DFT results

- Li2Pt3B (P4332): r2SCAN quadrupole coupling size (B) 0.748 MHz, highest NQR line (B) 0.374 MHz
- In2Ag2Pd2ZrMg (P-4m2, tetragonal): r2SCAN states at the Fermi level 0.33 per eV per atom
- Sr6Cu(CN2)2N3 (P21/c): r2SCAN hole mass (along a) 3.8 m_e, hole mass (along b) 28 m_e
- NiCa2O3Br (P4/nmm, tetragonal): r²SCAN+U+rVV10 volume 14.8 Å³/atom
- CaYO4B (Pnma, orthorhombic): r2SCAN mean Bader basin volume (Ca) 12.1 Å³, mean Bader basin volume (Y) 12.3 Å³, mean Bader basin volume (B) 1.7 Å³, mean Bader basin volume (O) 15.9 Å³
- Sm2SiO4Te (P21/c): r2SCAN (remark: 4f levels left out) energy above hull 7 meV/atom, density 6.45 g/cm³, formation energy with spin-orbit coupling -3.162 eV/atom; vs measured: Sm2SiO4Te (orthorhombic): density = 6.986 g/cm³ (single crystal, calculated from X-ray cell)
- Ga3Zn4AgSr2 (P-4m2, tetragonal): r2SCAN shear modulus 27.6 GPa, Young's modulus 71.7 GPa, Poisson ratio 0.30, density 6.10 g/cm³, hydrostatic bulk modulus 59.3 GPa, universal anisotropy index 0.60
- Pt9SrBa2 (R-3m, rhombohedral): r2SCAN field gradient Vzz (Ba) -1.01 ×10²¹ V/m², field gradient's asymmetry (Ba) 0.00, quadrupole coupling size (Ba) 5.75 MHz, highest NQR line (Ba) 2.87 MHz, field gradient Vzz (Sr) 8.65 ×10²¹ V/m², field gradient's asymmetry (Sr) 0.00
- Cd4ZrMg3 (P4/mmm, tetragonal): r2SCAN electrons per atom (filled shells, Zr 4d) 4.0, band centre from the Fermi level (filled shells, Zr 4d) -1.63 eV, electrons per atom (filled shells, Cd 4d) 10, band centre from the Fermi level (filled shells, Cd 4d) -9.37 eV
- AlNi6As (P4/mmm, tetragonal): r2SCAN field gradient Vzz (Al) -0.08 ×10²¹ V/m², field gradient's asymmetry (Al) 0.00, quadrupole coupling size (Al) 0.278 MHz, highest NQR line (Al) 0.084 MHz, field gradient Vzz (As) 1.90 ×10²¹ V/m², field gradient's asymmetry (As) 0.00
- Zn15Ir (P-6m2, hexagonal): r2SCAN nearest neighbours (Zn–Zn) 2.62 Å, nearest neighbours (Ir–Zn) 2.65 Å
- Y3La2S4 (C2/m, monoclinic): r2SCAN colour CIELAB (L*) 75, colour CIELAB (a*) 9, colour CIELAB (b*) 16, colour CIELAB (C*) 18